First-principles data

| formula | case | theory | remark | result |
|---|---|---|---|---|
| amorphous InGaZnO_x (In/Ga/Zn molar ratio 5/1/3) | O atom (bonded to 3 In and 1 Ga; 3.13 Å from the defect) at an O vacancy (charge 0; the missing O was bonded to 3 In and 1 Zn; nearest metals In at 1.7 Å, In at 1.8 Å, In at 2.7 Å, Zn at 2.7 Å and In at 3.6 Å) | r2SCAN | such values missed their lab check; a learned potential made the glass; the sign means little, as η is near 1 | oxygen-17 quadrupolar coupling C_Q 2.43 MHz; η (EFG) 0.96 |
| amorphous InGaZnO_x (In/Ga/Zn molar ratio 2/1/2) | O atom (bonded to 2 In and 1 Zn; 3.55 Å from the defect) at an O vacancy holding one H (charge -1; as H on metal; the missing O was bonded to 3 In and 1 Ga; nearest metals Ga at 1.6 Å, In at 2.2 Å, In at 2.4 Å, In at 2.5 Å and Ga at 3.4 Å) | r2SCAN | such values missed their lab check; a learned potential made the glass; the structure isn't a minimum in HSE06; it may ionize in a larger cell; metals trap two of the electrons, and in HSE06 such forms are almost never as stable as charge +1 | oxygen-17 quadrupolar coupling C_Q 5.15 MHz; η (EFG) 0.28 |
| amorphous InGaZnO_x (In/Ga/Zn molar ratio 3/1/2) | O atom (bonded to 2 In and 2 Zn; 3.85 Å from the defect) at interstitial H (charge -1; as H on metal; nearest metals In at 1.8 Å, In at 2.0 Å, In at 2.8 Å, In at 3.0 Å and In at 3.4 Å) | r2SCAN | such values missed their lab check; a learned potential made the glass; usually not the lowest form at this charge; includes a lasting rearrangement of the glass | oxygen-17 quadrupolar coupling C_Q -2.13 MHz; η (EFG) 0.33 |
| amorphous InGaZnO_x (In/Ga/Zn molar ratio 1/2/1) | O atom (bonded to 1 In, 1 Ga and 1 Zn; 3.43 Å from the defect) at an O vacancy holding one H (charge -1; as H on metal; the missing O was bonded to 2 In and 1 Ga; nearest metals Ga at 1.6 Å, In at 1.9 Å, In at 2.3 Å, In at 3.2 Å and Zn at 3.3 Å) | r2SCAN | such values missed their lab check; a learned potential made the glass; metals trap two of the electrons, and in HSE06 such forms are almost never as stable as charge +1 | oxygen-17 quadrupolar coupling C_Q 5.19 MHz; η (EFG) 0.21 |
| amorphous In-Ga-Zn oxide (In:Ga:Zn = 2:1:1) | O atom (bonded to 1 In, 1 Ga and 2 Zn; 3.61 Å from the defect) at interstitial H (charge +1; as a hydroxyl; nearest metals Zn at 2.3 Å, Zn at 2.3 Å, In at 2.6 Å, Ga at 2.8 Å and In at 3.0 Å) | LAK on r2SCAN geometries | such values missed their lab check; a learned potential made the glass | oxygen-17 quadrupolar coupling C_Q -1.38 MHz |
| amorphous form of InGaZnO₄ | O atom (bonded to 1 In, 1 Ga and 2 Zn; 3.16 Å from the defect) at an O vacancy holding one H (charge -1; as H on metal; the missing O was bonded to 1 Ga and 2 Zn; nearest metals Ga at 1.8 Å, Zn at 2.1 Å, In at 2.5 Å, Zn at 3.0 Å and Zn at 3.4 Å) | HSE06 on r2SCAN geometries | such values missed their lab check; a learned potential made the glass; metals trap two of the electrons, and in HSE06 such forms are almost never as stable as charge +1; includes a lasting rearrangement of the glass; the sign means little, as η is near 1 | oxygen-17 quadrupolar coupling C_Q -2.98 MHz |
| amorphous form of In₂O₃ | O atom (bonded to 3 In; 2.29 Å from the defect) at interstitial H (charge +1; as a hydroxyl; nearest metals In at 2.5 Å, In at 2.6 Å, In at 2.7 Å, In at 2.8 Å and In at 3.0 Å) | r2SCAN | such values missed their lab check; a learned potential made the glass | oxygen-17 quadrupolar coupling C_Q 5.09 MHz; η (EFG) 0.65 |
| amorphous In-Ga-Zn oxide (In:Ga:Zn = 4:2:3) | O atom (bonded to 1 In and 3 Zn; 3.94 Å from the defect) at an O vacancy (charge +2; the missing O was bonded to 1 In, 1 Ga and 1 Zn; nearest metals Zn at 2.1 Å, Ga at 2.4 Å, In at 2.5 Å, In at 3.0 Å and Zn at 3.0 Å) | LAK on r2SCAN geometries | such values missed their lab check; a learned potential made the glass | oxygen-17 quadrupolar coupling C_Q -2.70 MHz |
| a-In-Zn-O (cation ratio In:Zn = 5:1) | O atom (bonded to 3 In and 1 Zn at 2.14 to 2.22 Å), quenched structure 2, no defects | LAK on r2SCAN geometries | such values missed their lab check; a learned potential made the glass | oxygen-17 quadrupolar coupling C_Q 1.75 MHz |
| amorphous In-Zn oxide (In:Zn = 1:2) | O atom (bonded to 1 In and 3 Zn at 1.91 to 2.18 Å) (the higher in coupling of 2 such), defect-free, quenched sample 1 | r2SCAN with semicore states | such values missed their lab check; a learned potential made the glass | oxygen-17 quadrupolar coupling C_Q 4.06 MHz |
| amorphous In-Ga oxide (In:Ga = 1:5) | O atom (bonded to 1 In and 3 Ga; 3.67 Å from the defect) at interstitial H (charge +1; as a hydroxyl; nearest metals Ga at 2.4 Å, Ga at 2.6 Å, In at 2.7 Å, Ga at 2.9 Å and Ga at 3.6 Å) | r2SCAN | such values missed their lab check; a learned potential made the glass; the sign means little, as η is near 1 | oxygen-17 quadrupolar coupling C_Q -1.64 MHz; η (EFG) 0.98 |
| amorphous In-Ga-Zn oxide (In:Ga:Zn = 1:3:6) | O atom (bonded to 1 Ga and 2 Zn; 2.73 Å from the defect) at an O vacancy holding one H (charge -1; as H on metal; the missing O was bonded to 2 Ga and 2 Zn; nearest metals Ga at 1.8 Å, Ga at 2.2 Å, Zn at 2.4 Å, Zn at 2.6 Å and Zn at 2.9 Å) | r2SCAN | such values missed their lab check; a learned potential made the glass; metals trap two of the electrons, and in HSE06 such forms are almost never as stable as charge +1 | oxygen-17 quadrupolar coupling C_Q 5.51 MHz; η (EFG) 0.34 |
| amorphous In-Zn oxide (In:Zn = 1:3) | O atom (bonded to 1 In and 3 Zn; 3.76 Å from the defect) at an O vacancy (charge +2; the missing O was bonded to 2 In and 2 Zn; nearest metals Zn at 1.8 Å, Zn at 2.4 Å, In at 2.6 Å, Zn at 2.6 Å and In at 2.7 Å) | r2SCAN | such values missed their lab check; a learned potential made the glass | oxygen-17 quadrupolar coupling C_Q -2.16 MHz; η (EFG) 0.39 |
| amorphous InGaZnO_x (In/Ga/Zn molar ratio 1/1/4) | O atom (neighbours In at 2.05 Å (which has 4 O), In at 2.25 Å (6 O), In at 2.27 Å (6 O), Zn at 2.28 Å (4 O); 1.96 Å from the defect) at an O vacancy (charge +2; the missing O was bonded to 1 In and 3 Zn; nearest metals Zn at 1.9 Å, Zn at 2.1 Å, In at 2.2 Å, Zn at 2.5 Å and Zn at 3.6 Å) | LAK on r2SCAN geometries | such values missed their lab check; a learned potential made the glass | oxygen-17 quadrupolar coupling C_Q 2.49 MHz; η (EFG) 0.65 |
| a-In-Ga-O (cation ratio In:Ga = 1:1) | O atom (bonded to 1 In and 2 Ga; 3.16 Å from the defect) at an O vacancy (charge +2; the missing O was bonded to 1 In and 2 Ga; nearest metals Ga at 1.9 Å, In at 2.5 Å, Ga at 2.7 Å, In at 3.4 Å and Ga at 3.5 Å) | HSE06 on r2SCAN geometries | such values missed their lab check; a learned potential made the glass; includes a lasting rearrangement of the glass | oxygen-17 quadrupolar coupling C_Q 4.45 MHz |
| amorphous InGaZnO_x (In/Ga/Zn molar ratio 4/1/1) | O atom (bonded to 4 In at 2.10 to 2.24 Å), quenched structure 2, no defects | r2SCAN with semicore states | such values missed their lab check; a learned potential made the glass | oxygen-17 quadrupolar coupling C_Q -1.94 MHz |
| a-Ga-Zn-O (cation ratio Ga:Zn = 1:2) | O atom (bonded to 2 Ga and 2 Zn; 3.45 Å from the defect) at interstitial H (charge -1; as a hydroxyl; nearest metals Zn at 2.3 Å, Zn at 2.4 Å, Ga at 2.6 Å, Ga at 2.6 Å and Ga at 2.9 Å) | r2SCAN | such values missed their lab check; a learned potential made the glass; metals trap two of the electrons, and in HSE06 such forms are almost never as stable as charge +1; the sign means little, as η is near 1 | oxygen-17 quadrupolar coupling C_Q 2.53 MHz; η (EFG) 0.97 |
| amorphous Ga-Zn oxide (Ga:Zn = 5:1) | O atom (bonded to 2 Ga and 2 Zn; 2.84 Å from the defect) at interstitial H (charge +1; as a hydroxyl; nearest metals Zn at 2.4 Å, Ga at 2.6 Å, Ga at 2.6 Å, Zn at 2.8 Å and Zn at 2.8 Å) | HSE06 on r2SCAN geometries | such values missed their lab check; a learned potential made the glass | oxygen-17 quadrupolar coupling C_Q 3.21 MHz |
| amorphous InGaZnO_x (In/Ga/Zn molar ratio 1/3/2) | O atom (bonded to 2 Ga and 1 Zn; 3.97 Å from the defect) at an O vacancy holding one H (charge -1; as H on metal; the missing O was bonded to 3 Ga and 1 Zn; nearest metals Ga at 2.0 Å, Ga at 2.2 Å, Ga at 2.4 Å, Zn at 2.4 Å and Ga at 3.0 Å) | LAK on r2SCAN geometries | such values missed their lab check; a learned potential made the glass; it may ionize in a larger cell; metals trap two of the electrons, and in HSE06 such forms are almost never as stable as charge +1; includes a lasting rearrangement of the glass | oxygen-17 quadrupolar coupling C_Q 4.83 MHz |
| amorphous InGaZnO_x (In/Ga/Zn molar ratio 1/1/2) | O atom (bonded to 2 Ga and 1 Zn; 1.94 Å from the defect) at interstitial H (charge -1; as a hydroxyl; nearest metals Zn at 2.4 Å, Ga at 2.6 Å, Ga at 2.7 Å, Zn at 3.0 Å and Ga at 3.0 Å) | r2SCAN | such values missed their lab check; a learned potential made the glass; metals trap two of the electrons, and in HSE06 such forms are almost never as stable as charge +1 | oxygen-17 quadrupolar coupling C_Q -3.60 MHz; η (EFG) 0.24 |
| amorphous InGaZnO_x (In/Ga/Zn molar ratio 5/1/6) | O atom (bonded to 2 In and 2 Zn; 3.94 Å from the defect) at interstitial H (charge -1; as H on metal; nearest metals In at 1.9 Å, Zn at 1.9 Å, Zn at 2.4 Å, In at 2.5 Å and Ga at 3.2 Å) | HSE06 on r2SCAN geometries | such values missed their lab check; a learned potential made the glass; usually not the lowest form at this charge | oxygen-17 quadrupolar coupling C_Q -3.19 MHz |
| amorphous In-Ga-Zn oxide (In:Ga:Zn = 10:1:1) | O atom (bonded to 3 In and 1 Ga at 1.97 to 2.26 Å), defect-free, quenched sample 3 | r2SCAN with semicore states | such values missed their lab check; a learned potential made the glass | oxygen-17 quadrupolar coupling C_Q 1.59 MHz |
| amorphous In-Zn oxide (In:Zn = 1:1) | O atom (bonded to 3 In and 1 Zn at 1.98 to 2.17 Å), defect-free, quenched sample 3 | LAK on r2SCAN geometries | such values missed their lab check; a learned potential made the glass | oxygen-17 quadrupolar coupling C_Q 1.86 MHz |
| a-In-Zn-O (cation ratio In:Zn = 2:1) | O atom (bonded to 4 In; 2.68 Å from the defect) at an O vacancy holding two H (charge +2; as one H on metal and a hydroxyl; the missing O was bonded to 4 In; nearest metals In at 2.1 Å, In at 2.2 Å, In at 2.7 Å, In at 3.1 Å and In at 3.5 Å) | HSE06 on r2SCAN geometries | such values missed their lab check; a learned potential made the glass | oxygen-17 quadrupolar coupling C_Q -3.27 MHz |
| a-In-Ga-O (cation ratio In:Ga = 1:2) | O atom (bonded to 1 In and 2 Ga; to 3 Ga without the defect; 1.99 Å from the defect) at an O vacancy (charge +2; the missing O was bonded to 2 In and 1 Ga; nearest metals Ga at 2.1 Å, In at 2.4 Å, In at 2.7 Å, Ga at 3.0 Å and Ga at 3.4 Å) | r2SCAN | such values missed their lab check; a learned potential made the glass | oxygen-17 quadrupolar coupling C_Q 6.50 MHz; η (EFG) 0.32 |
| amorphous InGaZnO_x (In/Ga/Zn molar ratio 2/2/1) | O atom (bonded to 1 In, 1 Ga and 1 Zn at 1.80 to 2.08 Å), quenched structure 8, no defects | HSE06 on r2SCAN geometries | such values missed their lab check; a learned potential made the glass | oxygen-17 quadrupolar coupling C_Q 5.23 MHz |